Calculated properties

compound, symmetry, system, method, remark, substitution energy [eV]
MgCd2Hg4Te7, P1, "Al substituting for Cd (site 2 of 2), 1 in 4", SCAN+rVV10, doubtful: it includes the strain energy of another functional's geometry, 0.41
BiCuAu₅, P4/mmm, "Ge substituting for Bi (Ge_Bi), 1 of 4 replaced", r2SCAN, -, 0.66
VPt3, Pm-3m, "W substituting for Pt, 1 in 24", PBEsol, -, 0.37
MnCo2Ge, Fm-3m, "Ni substituting for Mn, 1 in 8", PBEsol, -, 0.49
Hf₃Te₂, I4/mmm, "Cd substituting for Hf (Cd_Hf) (10-fold site), 1 of 15 replaced", rev-vdW-DF2, -, 1.01
TiZrHfS₆, P3m1, "N substituting for S (N_S) (site 1 of 6), 1 of 24 replaced", rVV10, doubtful, 1.54
ZrMgSb₂, P3̄m1, "Ag substituting for Mg (Ag_Mg), 1 of 9 replaced", PET-OMat-S (machine-learned potential), -, 0.94
SrAg2GeS3Se, P1, "As substituting for S (site 3 of 3), 1 in 12", PBEsol, -, 1.42
Al₁₂W, Im3̄, "Si substituting for Al (Si_Al), 1 of 24 replaced", PBEsol, doubtful, 0.05
HgCd₄S₃Te₂, Cm, "P substituting for Te (P_Te) (site 1 of 2), 1 of 6 replaced", r2SCAN, -, 1.30
AgSn2As3, Cc, "S substituting for As (site 1 of 3), 1 in 18", HSE06, doubtful: it includes the strain energy of another functional's geometry, 0.29
B3 LiCl, -, "Cd substituting for Li (Cd_Li), 1 of 27 replaced", PBEsol, -, 3.66
Bi₄As₂S₃, P3̄m1, "Se substituting for As (Se_As), 1 of 8 replaced", rVV10, -, -0.59
Al₃P₂As, P2₁, "C substituting for P (C_P) (site 2 of 2), 1 of 16 replaced", SevenNet-0 (machine-learned potential), -, 2.26
HgCd₄S₄Se, P1, "Bi substituting for S (Bi_S) (site 4 of 4), 1 of 12 replaced", HSE06, doubtful: it includes the strain energy of another functional's geometry, 2.59
B2 AlRu, Pm3̄m, "vanadium substituting for Ru, 1 of 16 replaced", PET-OMat-S (machine-learned potential), -, 0.57